Calculated properties

trigonal Ag₃Co₂Ni (P3m1)
functional: EAM (force field)
remark: without LO-TO splitting
highest optical phonon frequency at Γ: 267 1/cm

Ca4AuO5 (I4/m)
functional: DFT-r2SCAN
E_form: -2.53 eV atom⁻¹